| Compound | System | Method | Remark | Result |
|---|---|---|---|---|
| shorted FeCAP made of (001)-oriented Pca21 Hf0.5Zr0.5O2 and Mo(110) electrodes | 8 cation planes thick, ordered alloy, bcc Mo strained to fit the film, abrupt single-domain model, polarization counted from cubic fluorite, with Ta in place of all the outermost cations and 1/2 O added for each outermost cation at its top interface, polarized away from the top interface | PBEsol on r2SCAN+rVV10 geometries | the same calculation in HSE06 missed its lab check | electron barrier (interface that the polarization points away from) 1.74 eV; electron barrier (interface that the polarization points toward) 1.23 eV; hole barrier (interface that the polarization points away from) 2.32 eV; hole barrier (interface that the polarization points toward) 2.83 eV |
| ferroelectric orthorhombic (Pca2_1) Hf0.5Zr0.5O2(001) sandwiched between short-circuited W(001) electrodes | 8 cation planes thick, ordered alloy, bcc W strained to fit the film, abrupt single-domain model, polarization counted from cubic fluorite | RPBE on r2SCAN+rVV10 geometries | the same calculation in HSE06 missed its lab check; the electrode is strained by up to 5.2% | electron barrier (interface that the polarization points away from) 1.24 eV; electron barrier (interface that the polarization points toward) 1.44 eV; hole barrier (interface that the polarization points away from) 2.91 eV; hole barrier (interface that the polarization points toward) 2.71 eV |
| shorted FeCAP made of (111)-oriented Pca21 Hf0.5Zr0.5O2 and Ru(0001) electrodes | 6 cation planes thick, ordered alloy, hcp Ru strained to fit the film, abrupt single-domain model, polarization counted from cubic fluorite, with La in place of all the outermost cations and 1/2 O removed for each outermost cation at its top interface, polarized away from the top interface | r2SCAN+rVV10 | the same calculation in HSE06 missed its lab check | electron barrier (interface that the polarization points away from) 2.45 eV; electron barrier (interface that the polarization points toward) 1.97 eV; hole barrier (interface that the polarization points away from) 2.11 eV; hole barrier (interface that the polarization points toward) 2.59 eV |
| short-circuited capacitor of tetragonal P42/nmc Hf0.5Zr0.5O2(100) with Ti-terminated TiN(111) electrodes | 8 cation planes thick, ordered alloy, clamped to the polar phase's lattice, pseudocubic indices, fourfold axis in the plane along the polar phase's long axis, rock-salt TiN strained to fit the film, abrupt single-domain model | HSE06 band edges on the r2SCAN+rVV10 line-up | this method missed its lab check | electron barrier (mean of both interfaces) 1.05 eV; hole barrier (mean of both interfaces) 4.94 eV |
| P4mm PbTiO3(001) ferroelectric capacitor with SrO-terminated SrRuO3(001) top and bottom electrodes in short circuit | 17 cation planes thick, ending in TiO2, at -3% biaxial strain, cubic perovskite SrRuO3 strained to fit the film, abrupt single-domain model | PBEsol on r2SCAN+rVV10 geometries | the same calculation in HSE06 missed its lab check; sensitive to spin; carriers spilled into the film in r2SCAN+rVV10, so barriers and fields reflect a pinned band edge, not the interface | electron barrier (interface that the polarization points away from) 1.82 eV; electron barrier (interface that the polarization points toward) -0.54 eV; hole barrier (interface that the polarization points away from) -0.15 eV; hole barrier (interface that the polarization points toward) 2.21 eV |